r²SCAN run on NbV₂Ir (P4₂/mmc, No. 131) finished: electrons per atom (filled shells, Nb 4d) = 4.4, band centre from the Fermi level (filled shells, Nb 4d) = -2.76 eV, electrons per atom (filled shells, V 3d) = 3.9, band centre from the Fermi level (filled shells, V 3d) = -1.82 eV, electrons per atom (filled shells, Ir 5d) = 7.8, band centre from the Fermi level (filled shells, Ir 5d) = -3.85 eV
r2SCAN+rVV10 run on Li₂LaYTe₄ (P2/m, No. 10) finished: electrons per atom (filled shells, La 5d) = 1.9, electrons per atom (filled shells, La 4f) = 0.2, band centre from the valence band top (filled shells, La 4f) = -1.09 eV, electrons per atom (filled shells, Y 4d) = 1.8, electrons per atom (filled shells, Te 5s) = 1.7, band centre from the valence band top (filled shells, Te 5s) = -10.21 eV
r²SCAN run on Pd₂CuSn (Pmma, No. 51) finished: electrons per atom (filled shells, Pd 4d) = 9.4, band centre from the Fermi level (filled shells, Pd 4d) = -3.26 eV, electrons per atom (filled shells, Cu 3d) = 9.8, band centre from the Fermi level (filled shells, Cu 3d) = -3.05 eV, electrons per atom (filled shells, Sn 5s) = 1.4, band centre from the Fermi level (filled shells, Sn 5s) = -8.12 eV
r²SCAN run on Hf₂TiPd₂Cu₂As₄ (Pm, No. 6) finished: electrons per atom (filled shells, Hf 5d) = 3.1, band centre from the Fermi level (filled shells, Hf 5d) = -3.36 eV, electrons per atom (filled shells, Ti 3d) = 2.9, band centre from the Fermi level (filled shells, Ti 3d) = -2.29 eV, electrons per atom (filled shells, Pd 4d) = 9.1, band centre from the Fermi level (filled shells, Pd 4d) = -3.93 eV
r²SCAN run on La₂Rh₃IrSb₄ (P4̄m2, No. 115) finished: electrons per atom (filled shells, Ir 5d) = 8.2, band centre from the Fermi level (filled shells, Ir 5d) = -2.80 eV, electrons per atom (filled shells, Sb 5s) = 1.5, band centre from the Fermi level (filled shells, Sb 5s) = -10.27 eV, electrons per atom (filled shells, Sb 5p) = 3.3, band centre from the Fermi level (filled shells, Sb 5p) = -3.97 eV
r2SCAN+rVV10 run on Gd₃NpO₄Br₄ (Amm2, No. 38) finished: electrons per atom (filled shells, Np 5f) = 4.2, band centre from the valence band top (filled shells, Np 5f) = -0.21 eV, electrons per atom (filled shells, O 2p) = 4.8, band centre from the valence band top (filled shells, O 2p) = -4.68 eV, electrons per atom (filled shells, Br 4p) = 5.4, band centre from the valence band top (filled shells, Br 4p) = -4.24 eV
r2SCAN+U run on Li₄Cu₃MnO₈ (R3̄m, No. 166) finished: electrons per atom (filled shells, Cu 3d) = 9.1, band centre from the Fermi level (filled shells, Cu 3d) = -4.94 eV, electrons per atom (filled shells, Mn 3d) = 4.8, band centre from the Fermi level (filled shells, Mn 3d) = -5.05 eV, electrons per atom (filled shells, O 2p) = 5.1, band centre from the Fermi level (filled shells, O 2p) = -3.70 eV
r2SCAN+rVV10 run on CaSn₂As₂ (R3̄m, No. 166) finished: electrons per atom (filled shells, Sn 5s) = 1.6, band centre from the Fermi level (filled shells, Sn 5s) = -7.39 eV, electrons per atom (filled shells, Sn 5p) = 2.2, electrons per atom (filled shells, As 4s) = 1.7, band centre from the Fermi level (filled shells, As 4s) = -11.73 eV, electrons per atom (filled shells, As 4p) = 4.1
r²SCAN run on Cs2K(CO3)2 (C2/m) finished: electrons per atom (filled shells, O 2p) = 4.8, band centre from the Fermi level (filled shells, O 2p) = -3.14 eV
r²SCAN run on Ba₃In₄Al₂ (C2/m, No. 12) finished: electrons per atom (filled shells, Ba 5p) = 6.0, band centre from the Fermi level (filled shells, Ba 5p) = -13.84 eV, electrons per atom (filled shells, In 5s) = 1.2, band centre from the Fermi level (filled shells, In 5s) = -5.60 eV, electrons per atom (filled shells, In 5p) = 2.6, band centre from the Fermi level (filled shells, In 5p) = -1.72 eV
r²SCAN run on LiCoPtS4 (Imma) finished: electrons per atom (filled shells, Co 3d) = 7.6, band centre from the valence band top (filled shells, Co 3d) = -1.37 eV, electrons per atom (filled shells, Pt 5d) = 8.2, band centre from the valence band top (filled shells, Pt 5d) = -3.90 eV, electrons per atom (filled shells, S 3p) = 4.6, band centre from the valence band top (filled shells, S 3p) = -3.19 eV
r2SCAN+U run on NaAg₂CeCl₆ (P2₁/c, No. 14) finished: electrons per atom (filled shells, Ag 4d) = 9.9, band centre from the valence band top (filled shells, Ag 4d) = -2.38 eV, electrons per atom (filled shells, Ce 5d) = 1.5, electrons per atom (filled shells, Ce 4f) = 1.2, band centre from the valence band top (filled shells, Ce 4f) = -0.19 eV, electrons per atom (filled shells, Cl 3p) = 5.5
r2SCAN+U run on LiMnF4·H2O (Pnma) finished: electrons per atom (filled shells, F 2p) = 5.7, band centre from the valence band top (filled shells, F 2p) = -3.80 eV
r²SCAN run on Ba₆PtAu₂P (R3, No. 146) finished: electrons per atom (filled shells, Ba 5p) = 6.0, band centre from the Fermi level (filled shells, Ba 5p) = -14.20 eV, electrons per atom (filled shells, Pt 5d) = 9.6, band centre from the Fermi level (filled shells, Pt 5d) = -2.80 eV, electrons per atom (filled shells, Au 5d) = 9.9, band centre from the Fermi level (filled shells, Au 5d) = -4.67 eV
r²SCAN run on CsCl-type LiHg (Pm-3m) finished: electrons per atom (filled shells, Hg 5d) = 10, band centre from the Fermi level (filled shells, Hg 5d) = -7.66 eV
r²SCAN run on CrRhIr₃ (Cm, No. 8) finished: electrons per atom (filled shells, Cr 3d) = 4.9, band centre from the Fermi level (filled shells, Cr 3d) = -2.27 eV, electrons per atom (filled shells, Rh 4d) = 8.2, band centre from the Fermi level (filled shells, Rh 4d) = -3.36 eV, electrons per atom (filled shells, Ir 5d) = 7.8, band centre from the Fermi level (filled shells, Ir 5d) = -3.68 eV
r²SCAN run on aluminate sodalite Ca₄Al₆O₁₂Te finished: electrons per atom (filled shells, Al 3p) = 0.7, band centre from the valence band top (filled shells, Al 3p) = -3.90 eV, electrons per atom (filled shells, O 2p) = 5.3, band centre from the valence band top (filled shells, O 2p) = -3.00 eV, electrons per atom (filled shells, Te 5s) = 1.8, band centre from the valence band top (filled shells, Te 5s) = -8.57 eV
r2SCAN+rVV10 run on C₈H₆Cl₃NO (Pc, No. 7) finished: electrons per atom (filled shells, N 2p) = 3.8, band centre from the valence band top (filled shells, N 2p) = -6.03 eV, electrons per atom (filled shells, Cl 3p) = 5.0, band centre from the valence band top (filled shells, Cl 3p) = -3.45 eV
r²SCAN run on BaPtZn₂ (R3m, No. 160) finished: electrons per atom (filled shells, Ba 5p) = 6.0, band centre from the Fermi level (filled shells, Ba 5p) = -14.15 eV, electrons per atom (filled shells, Pt 5d) = 9.4, band centre from the Fermi level (filled shells, Pt 5d) = -3.23 eV, electrons per atom (filled shells, Zn 3d) = 10, band centre from the Fermi level (filled shells, Zn 3d) = -7.50 eV
r²SCAN run on TiNi₉Zn₂ (P4/mmm, No. 123) finished: electrons per atom (filled shells, Ti 3d) = 3.0, band centre from the Fermi level (filled shells, Ti 3d) = -2.71 eV, electrons per atom (filled shells, Ni 3d) = 8.9, band centre from the Fermi level (filled shells, Ni 3d) = -1.97 eV, electrons per atom (filled shells, Zn 3d) = 10, band centre from the Fermi level (filled shells, Zn 3d) = -7.21 eV
r2SCAN+rVV10 run on CH₃O₇PrS (P4₃, No. 78) finished: electrons per atom (filled shells, S 3p) = 1.2, band centre from the valence band top (filled shells, S 3p) = -6.05 eV, electrons per atom (filled shells, O 2p) = 4.8, band centre from the valence band top (filled shells, O 2p) = -2.93 eV
r²SCAN run on LaNb₂O₆ (C2/m, No. 12) finished: electrons per atom (filled shells, O 2p) = 4.8, band centre from the Fermi level (filled shells, O 2p) = -5.32 eV
r2SCAN+rVV10 run on (NH₄)₄HgBr₆ (P4/mnc, No. 128) finished: electrons per atom (filled shells, Br 4p) = 5.6, band centre from the valence band top (filled shells, Br 4p) = -1.04 eV
r²SCAN run on La8PdSn2 (C2/m) finished: electrons per atom (filled shells, Sn 5s) = 1.3, band centre from the Fermi level (filled shells, Sn 5s) = -7.20 eV, electrons per atom (filled shells, Sn 5p) = 2.8, band centre from the Fermi level (filled shells, Sn 5p) = -1.97 eV